| Compound | Space group | System | Method | Cleavage energy Ecl [J/m²] |
|---|---|---|---|---|
| ZrSeTe | #156 | isolated sheet, 4-layer | PBE+D3(BJ) | 0.50 |
| In2SeS | #160 | isolated sheet, 2-layer | DFT (LDA) | 0.25 |